Calculated properties

We ran r2SCAN+rVV10 on SnHgRb2Se4 [I-42m] and found that its density is 5.58 g/cm³, its energy above competing phases is -22 meV/atom and its cohesive energy is 2.97 eV/atom.
We ran LDA on Hf5O2N5 [C2/m] and found that its density is 12.31 g/cm³, its energy above competing phases is 35 meV/atom and its states at Fermi level is 0.10 per eV per atom.